Calculated properties

[ωB97X-D3(BJ)] gas-phase adduct of RuF₅ with Si₂H₆ preceding the silylation step that forms Ru(SiH₃)F₄ and SiH₃F, on the quartet potential energy surface: separation of the silicon and fluorine atoms between which the reaction forms a bond = 3.06 Å, MBO of the Si–F bond that forms in the reaction = 0.00
[ωB97X-D3(BJ)] gaseous SiF(NH2)2⁺, singlet, cation of: diamidofluorosilicon: silicon–fluorine distance = 1.549 Å, centre-to-ligand Si–N distance = 1.633 Å, F–Si–N angle = 117 deg, angle N-Si-N = 126 deg
[ωB97X-D3(BJ)] transition state for the gas-phase ligand-exchange reaction NbF₅ + Si₂H₆ → NbHF₄ + SiH₃SiH₂F, singlet PES: forming Si–F bond length = 1.90 Å, Mayer bond order of the forming Si-F bond = 0.51
[ωB97X-D3(BJ)] gaseous SiF(NH2), name: amidofluorosilicon: silicon–fluorine distance = 1.627 Å, silicon–nitrogen distance = 1.703 Å, F–Si–N angle = 98 deg
[ωB97X-D3(BJ)] gaseous SiFClBrI⁺, doublet, cation of: bromochlorofluoroiodosilane: silicon–fluorine distance = 1.559 Å, silicon–chlorine distance = 1.965 Å, silicon–bromine distance = 2.181 Å, silicon–iodine distance = 2.460 Å, Br–Si–Cl angle = 117 deg, Br–Si–F angle = 113 deg
[B3LYP-D4/C-PCM] second transition state in the aqueous cleavage of the Si-F bond of Si(OH)3-F by water (helped by NH4⁺), 3 further explicit waters, etchant at 1 mol/L, associative path; at this point: H transfer: Si–F(leaving group) distance = 1.731 Å, imaginary frequency magnitude = 348 cm^-1
[ωB97X-D3(BJ)] gaseous SiFI⁺, doublet, cation of: fluoroiodosilylene: silicon–fluorine distance = 1.554 Å, silicon–iodine distance = 2.329 Å, F–Si–I angle = 120 deg
[ωB97X-D3(BJ)] gaseous SiFClI⁺, singlet, cation of: chlorofluoroiodosilyl radical: silicon–fluorine distance = 1.547 Å, silicon–chlorine distance = 1.943 Å, silicon–iodine distance = 2.284 Å, Cl–Si–F angle = 115 deg, Cl–Si–I angle = 125 deg, F–Si–I angle = 119 deg
[B3LYP-D4/C-PCM] the first transition state in the aqueous cleavage of the Si-F bond of Si(OSiH3)3-F (a cluster model of fluorinated SiO2) by H3PO4, 3 further explicit waters, etchant at 1 mol/L, associative path; at this point: Si-O forms: Si–F(leaving group) distance = 1.659 Å, imaginary frequency magnitude = 99 cm^-1, forming Si–O bond distance = 2.198 Å, ∠(incoming group···central atom–leaving group) = 179 deg
[ωB97X-D3(BJ)] transition state of the gas-phase reaction MoO2Br2 + SiF(OSiH3)3 → MoO(OSi(OSiH3)3)Br2F, singlet path; second reactant: a molecular model of a fluoride; surface modeled: silica: d(Si–F) of the breaking bond = 1.77 Å, Si–F Mayer BO (bond being broken) = 0.68, forming Mo–F bond length = 2.27 Å, Mayer bond order of the forming Mo-F bond = 0.23, forming Si–O bond length = 1.93 Å, Mayer bond order of the forming Si-O bond = 0.58
[ωB97X-D3(BJ)] post-reactive complex for WOF₄ + Si₂H₆ → WO(SiH₃)F₃ + SiH₃F (silylation, gas phase), multiplicity = 1: separation of the silicon and fluorine atoms between which the reaction forms a bond = 1.64 Å, MBO of the Si–F bond that forms in the reaction = 0.88
[ωB97X-D3(BJ)] gaseous SiF3I, name: trifluoroiodosilane: centre-to-ligand Si–F distance = 1.575 Å, silicon–iodine distance = 2.369 Å, angle F-Si-F = 108 deg, F–Si–I angle = 111 deg
[B3LYP-D4/C-PCM] first intermediate in the aqueous cleavage of the Si-F bond of Si(OSiH3)(OH)2-F (a cluster model of fluorinated SiO2) by water, 3 further explicit waters, in pure water, associative path; at this point: adduct: Si–F(leaving group) distance = 1.715 Å
[ωB97X-D3(BJ)] gas-phase reaction MoOF4 + SiF(OSiH3)3 → Mo(OSi(OSiH3)3)F5, second reactant: a molecular model of a fluoride; surface modeled: silica: Si···F distance for the cleaved bond in the product = 3.50 Å, product Mayer bond order for the broken silicon–fluorine bond = 0.00, Mo-F distance in the product (new bond) = 1.84 Å, MBO(Mo–F) for the new bond in the product = 0.92, Si-O distance in the product (new bond) = 1.68 Å, MBO(Si–O) for the new bond in the product = 0.89
[ωB97X-D3(BJ)] the reactant complex of the gas-phase ligand exchange GaF3 + SiH2Cl2 → GaClF2 + SiH2ClF, singlet: separation of the silicon and fluorine atoms between which the reaction forms a bond = 2.64 Å, MBO of the Si–F bond that forms in the reaction = 0.10
[PBE0-D3(BJ)] gaseous SiF3(OiPr): central-atom-to-ligand Si-F distance = 1.567 Å, central-atom-to-ligand Si-O distance = 1.593 Å, IAO partial charge of the central Si atom = 2.07 e, q(Si) of the central atom from Bader analysis = 3.33 e
[ωB97X-D3(BJ)] the transition state of the gas-phase reaction HF + cyclo[CH2SiH2CH2SiH2] → CH3SiH2CH2SiH2F, singlet path; second reactant: a molecular model of a carbosilane ring of two Si; surface modeled: a low-k organosilicate: forming Si–F bond length = 2.00 Å, Mayer bond order of the forming Si-F bond = 0.47
[ωB97X-D3(BJ)] transition state for the gas-phase ligand-exchange reaction NbF₅ + SiCl₄ → NbClF₄ + SiCl₃F, singlet PES: forming Si–F bond length = 1.78 Å, Mayer bond order of the forming Si-F bond = 0.67
[ωB97X-D3(BJ)] product complex for the gas-phase ligand-exchange reaction AlF₃ + SiH₂Cl₂ → AlClF₂ + SiH₂ClF, multiplicity = 1: separation of the silicon and fluorine atoms between which the reaction forms a bond = 1.68 Å, MBO of the Si–F bond that forms in the reaction = 0.79
[ωB97X-D3(BJ)] the transition state of the gas-phase silylation NbF5 + Si2Cl6 → Nb(SiCl3)F4 + SiCl3F, singlet path: forming Si–F bond length = 1.70 Å, Mayer bond order of the forming Si-F bond = 0.76
[B3LYP-D4/C-PCM] the first transition state in the aqueous cleavage of the Si-F bond of Si(OH)F2-F by OH⁻, 3 further explicit waters, etchant at 1 mol/L, associative path; at this point: Si-O forms and 2 H transfers: Si–F(leaving group) distance = 1.673 Å, imaginary frequency magnitude = 815 cm^-1, forming Si–O bond distance = 2.026 Å, ∠(incoming group···central atom–leaving group) = 171 deg
[ωB97X-D3(BJ)] abstraction SiF₄(g) + SiH₃(g) → SiF₃(g) + SiH₃F(g): Si-F distance (new bond, second product) = 1.61 Å, Mayer bond order of the new Si-F bond in the second product = 1.06, Hirshfeld charge on Si in the second product = 0.43 e
[ωB97X-D3(BJ)] gaseous SiFCl2I⁻, doublet, anion of: dichlorofluoroiodosilane: silicon–fluorine distance = 1.621 Å, center-to-ligand d_min(Si–Cl) = 2.112 Å, longest centre–ligand distance r_max(Si–Cl) = 2.189 Å, silicon–iodine distance = 2.731 Å, angle Cl-Si-Cl = 101 deg, minimum Cl-Si-F angle = 97 deg
[ωB97X-D3(BJ)] gaseous SiF2(OH)⁻, singlet, anion of: difluoro(hydroxo)silicon: centre-to-ligand Si–F distance = 1.692 Å, silicon–oxygen distance = 1.718 Å, angle F-Si-F = 95 deg, F–Si–O angle = 98 deg
[B3LYP-D4/C-PCM] the second transition state in the aqueous cleavage of the Si-F bond of SiF3-F by HO2⁻ (keeping its O-O bond), 3 further explicit waters, etchant at 1 mol/L, associative path; at this point: Si-O forms: Si–F(leaving group) distance = 1.670 Å, imaginary frequency magnitude = 78 cm^-1, forming Si–O bond distance = 2.910 Å, ∠(incoming group···central atom–leaving group) = 83 deg
[B3LYP-D4/C-PCM] third transition state in the aqueous cleavage of the Si-F bond of Si(OH)2F-F by acid hydrolysis with H3O⁺, 3 further explicit waters, etchant at 1 mol/L, associative path; at this point: Si-F breaks and H transfer: Si–F(leaving group) distance = 2.255 Å, imaginary frequency magnitude = 229 cm^-1
[ωB97X-D3(BJ)] the reactant complex of the gas-phase silylation InF3 + Si2H6 → In(SiH3)F2 + SiH3F, singlet: separation of the silicon and fluorine atoms between which the reaction forms a bond = 2.93 Å, MBO of the Si–F bond that forms in the reaction = 0.04
[B3LYP-D4/C-PCM] second intermediate in the aqueous cleavage of the Si-F bond of Si(OSiH3)3-F (a cluster model of fluorinated SiO2) by water (helped by NH4⁺), 3 further explicit waters, etchant at 1 mol/L, associative path; at this point: adduct: Si–F(leaving group) distance = 1.750 Å
[B3LYP-D4/C-PCM] the second intermediate in the aqueous cleavage of the Si-F bond of Si(OH)2F-F by acid hydrolysis with H3O⁺, 3 further explicit waters, etchant at 1 mol/L, associative path; at this point: adduct: Si–F(leaving group) distance = 1.682 Å
[ωB97X-D3(BJ)] pre-reaction complex in the gas-phase reaction of MoOF₄ with cyclo[OSiH₂OSiH₂] to give MoO(OSiH₂OSiH₂F)F₃, singlet; second reactant: a molecular model of a siloxane ring of two Si; surface modeled: silica: separation of the silicon and fluorine atoms between which the reaction forms a bond = 2.90 Å, MBO of the Si–F bond that forms in the reaction = 0.03
[ωB97X-D3(BJ)] the reactant complex of the gas-phase reaction HF + cyclo[NHSiH2NHSiH2] → NH2SiH2NHSiH2F, singlet; second reactant: a molecular model of a silazane ring of two Si; surface modeled: silicon nitride: separation of the silicon and fluorine atoms between which the reaction forms a bond = 3.57 Å, MBO of the Si–F bond that forms in the reaction = 0.03
[PBE0-D3(BJ)] gaseous SiCl3F: Si-F interatomic distance = 1.57 Å, shortest silicon-chlorine distance = 2.010 Å, longest Si-Cl bond length = 2.02 Å